First-principles data

Formula, Symmetry, Case, Method, Remark, Result
L12 TaCo₃, -, "Sb dopant on a Ta site, Sb doping level: 25%", SOGGA, -, mean density of states in a window of roughly ±0.4 eV centred on EF 1.186 states/eV per atom
KTlInF₇, Amm2, -, DFT (PBEsol), doubtful: the cell and its end members may not have kept one structure, alloy formation enthalpy from the Cmmm parent compounds KTl₂F₇ and KIn₂F₇ 4.756 meV atom⁻¹
Ta₂MoGa, P4/mmm, -, DFT (r2SCAN), -, enthalpy of formation -0.20 eV/atom
NiPd₃Ge₄, Cc, -, DFT (r2SCAN), -, mean nearest-neighbour (NN) distance of nickel for a coordination number of 10 2.676 Å; mean nearest-neighbour (NN) distance of palladium for a coordination number of 10 2.710 Å
YIn₂SnSe₄, P2/m, "Bi dopant on a Sn site, 1 out of 4", PET-MAD-S 1.6 (machine-learned potential), -, ΔE_sub -0.03 eV
Hf₆CoPt, Pm3̄, -, DFT (PBEsol), -, cell volume per atom 18.5 A^3/atom
RhSn2, Fm-3m, -, MACE-MPA-0 (machine-learned potential), -, lowest zone-center optical phonon frequency (negative if imaginary) 125.4 cm⁻¹
Ti₂Ru₃Ir₃Al₄, Imm2, "neutral Al antisite on the Ru site (site 2 of 3), 24-atom supercell, referenced to the pure elements", SCAN, doubtful: it includes the strain energy of another functional's geometry, defect formation energy 1.57 eV